First-principles data

Calculations on CH3Br adsorbed on Mo(111) with rev-vdW-DF2 yield a shortest interfacial Br–Mo bond, adsorbate Br to surface Mo of 2.74 Å, an adsorbate C–H bond length of 1.09 Å and an adsorbate C–Br bond length of 2.10 Å.